Computed values

MoReS4, atomically thin sheet, using the MoReSe4 cell parameters / GGA-PBE / WF: 4.41 eV
AuGaSeTe, atomically thin sheet / r²SCAN (remark: doubtful) / WF: 4.75 eV
titanium ditelluride, atomically thin sheet, under an in-plane biaxial strain of +2.4% / GGA-PBE / WF: 4.94 eV
TaNbS2Se2, sheet / WC / WF: 5.00 eV
ordered FeS0.5Se0.5, atomically thin sheet, uniaxial Δa/a0 = +1.5%, with a the shortest lattice vector / GGA-PBEsol (remark: doubtful: the k-mesh, or the interpolation on it, may be too coarse) / WF: 4.53 eV
Sn2VSe6, sheet, +0.75% biaxial strain in its plane / GGA-PBE / WF: 5.66 eV
SnGe2TeS2Se3, atomically thin sheet / GGA-PBEsol (remark: doubtful) / WF: 5.52 eV
LaYTe6, atomically thin sheet, under an in-plane biaxial strain of +1.5% / WC / WF: 5.33 eV
ordered W0.5Mo0.5Te2, atomically thin sheet / r²SCAN / WF: 4.65 eV
HfSnSe2Te2, atomically thin sheet / HSE03 (remark: doubtful: this k-mesh is coarse for a metal) / WF: 5.51 eV
hafnium pentatelluride, atomically thin sheet, under an in-plane biaxial strain of +1.5% / r²SCAN (remark: doubtful) / WF: 4.54 eV
HfZrNbSe6, sheet / GGA-PBE / WF: 5.13 eV
SnTiSe4, atomically thin sheet / revPBE / WF: 5.64 eV
cobalt dioxide, atomically thin sheet, uniaxial strain εyy = +1.6%, y in-plane and ⊥ shortest lattice vector / WC / WF: 7.74 eV
niobium diselenide, atomically thin sheet, uniaxial strain εyy = -2.4%, y in-plane and ⊥ shortest lattice vector / rSCAN / WF: 5.67 eV
NbMoS4, atomically thin sheet, under an in-plane biaxial strain of +2% / LDA / WF: 6.28 eV
MoReTe4, atomically thin sheet / GGA-PBEsol / WF: 4.46 eV
carbon, atomically thin sheet, uniaxial strain εyy = +4.8%, y in-plane and ⊥ shortest lattice vector / GGA-PBEsol (remark: doubtful) / WF: 4.46 eV
vanadium disulfide, atomically thin sheet, uniaxial Δa/a0 = -0.75%, with a the shortest lattice vector / LDA (remark: doubtful) / WF: 6.22 eV
SnIn2Se4, atomically thin sheet / GGA-PBEsol / WF: 5.29 eV
WSnS4, atomically thin sheet / GGA-PBE / WF: 5.88 eV
TaMoS4, sheet, +1% uniaxial strain in its plane, at right angles to a shortest lattice vector / GGA-PBEsol / WF: 5.99 eV
TiPBr, sheet / GGA-PBEsol / WF: 5.45 eV
PbSnGeSe4, atomically thin sheet / GGA-PBE (remark: doubtful) / WF: 5.63 eV
ordered Ga0.5In0.5SbTe3, atomically thin sheet / LDA (remark: doubtful) / WF: 4.88 eV
NiSBr, atomically thin sheet / LDA / WF: 5.52 eV
WMo2ReS8, atomically thin sheet, under an in-plane biaxial strain of -1.2% / GGA-PBE / WF: 4.25 eV
Sc3In2GaSe6Te3, atomically thin sheet / GGA-PBEsol (remark: doubtful) / WF: 5.31 eV
CrNbS4, atomically thin sheet, using the CrNbSe4 cell parameters / HSE03 (remark: doubtful: this k-mesh is coarse for a metal) / WF: 6.29 eV
ZrSeTe, sheet / GGA-PBEsol / WF: 4.93 eV
NbWS2Se2, sheet / GGA-PBEsol / WF: 5.66 eV
ordered HfS0.5SeTe0.5, atomically thin sheet / PBE+D3(BJ) (remark: doubtful) / WF: 4.85 eV